DFT results

monoclinic SnCaI₄ (C2/m) by phonons at Γ and the response to a field (r²SCAN+rVV10) -> static permittivity, as AMSET was given it 13.2, polar phonon's effective energy 17 meV
trigonal Hf₂ScN₃ (P3̄m1) by the bands' velocities (r²SCAN, with PBEsol's spin-orbit correction) -> plasma energy in r2SCAN, with any correction for spin-orbit coupling 7.07 eV